Calculated properties

Crystal; Space group; Method; Result
orthorhombic InAg₅Sc₆; No. 65; r2SCAN; "unscreened plasma frequency 3.67 eV; Fermi velocity v_F (rms) 4.02 ×10⁵ m/s; interconnect figure of merit ρλ 15.5 ×10⁻¹⁶ Ω m²; lowest plasma frequency ω_p 3.52 eV; maximum plasma energy ħω_p 3.79 eV; ρλ product along the best axis 14.5 ×10⁻¹⁶ Ω m²"
tetragonal LuKCs₂F₆; No. 87; r2SCAN; "principal EFG component V_zz at the Cs site -1.55 ×10²¹ V/m²; Cs quadrupolar asymmetry parameter η_Q 0.00; modulus of the cesium nuclear quadrupole coupling e²Qq/h 0.128 MHz; max. NQR freq. (Cs) 0.028 MHz; principal EFG component V_zz at the K site 0.067 ×10²¹ V/m²; K quadrupolar asymmetry parameter η_Q 0.00"
RbAgInBr6; C2; r2SCAN+rVV10 shifted to the HSE06 gap; "calculated energy difference ΔE (absorption onset minus band gap) 0.08 eV; absorption threshold for vertical transitions at α = 10 μm⁻¹ 1.27 eV; absorption coefficient at 589 nm from direct transitions 23 per μm; η_max of an ideal 0.5 μm thick solar cell (direct transitions only) 23.2 %"
tetragonal Zn₂TiSi; No. 123; r2SCAN; ΔE_f -0.33 eV atom⁻¹
tetragonal ZnCuCa₂; No. 123; r2SCAN; "mean Ca Bader volume 15.1 Å^3; mean Cu Bader volume 30.9 Å^3; mean Zn Bader volume 31.7 Å^3"
cubic AgCu₄Pd; No. 216; r2SCAN; ΔE_f 0.01 eV atom⁻¹
monoclinic RhZnCa₂O₆; No. 12; r2SCAN; "Pugh's ductility index (B/G) 3.05; longitudinal wave velocity 6.56 km s⁻¹; shear wave velocity 3.13 km s⁻¹; Debye velocity 3.52 km s⁻¹; Debye temperature 465 K; minimum lattice thermal conductivity 1.4 W/m-K"
monoclinic PtCo₂; No. 12; r2SCAN; volume per atom 12.5 Å³/atom
tetragonal RhMo₂Ta₃; No. 123; r2SCAN; Fermi-level DOS including spin-orbit effects 0.61 per eV per atom
trigonal CdCuLiF₆; No. 163; r2SCAN; separation of the two highest valence bands in the VBM spin channel 0.00 eV
orthorhombic Co₂MgSc₂; No. 71; r2SCAN; "partial DOS of Sc 3d states at E_F per eV and Sc atom 0.46; partial DOS of Co 3d states at E_F per eV and Co atom 0.41"
monoclinic Mn₂CeNa₃Se₆; No. 12; r2SCAN; "principal EFG component V_zz at the Mn site 0.04 ×10²¹ V/m²; Mn quadrupolar asymmetry parameter η_Q 0.68; modulus of the manganese nuclear quadrupole coupling e²Qq/h 0.337 MHz; max. NQR freq. (Mn) 0.094 MHz"